| crystal | space group | method | remark | result |
|---|---|---|---|---|
| TlPb2Cl2F5(1 0 0) surface | C2/m | r2SCAN+rVV10 | perhaps lowered by a distortion | surface formation energy 0.22 J/m² |
| RbCeO2(OH) | Pmma | r2SCAN+rVV10 | - | magnetic moment 0.00 Bohr magnetons per atom |
| Hg-doped AlSb (10^20.1 cm⁻³) grown at 900 °C with an anion share of 0.75 | - | VASP (PBEsol) | - | log10 of the hole concentration in cm⁻³ 20.10; solute supersaturation Δμ 0.0781 eV |
| surface of H3CO–Si–Si(NH)–H dimers strained by +1.5% | - | Quantum ESPRESSO (PBE, equivalent core) | - | N 1s BE shift -1.23 eV; Si(2p) core-electron binding energy shift at the right atom 0.36 eV |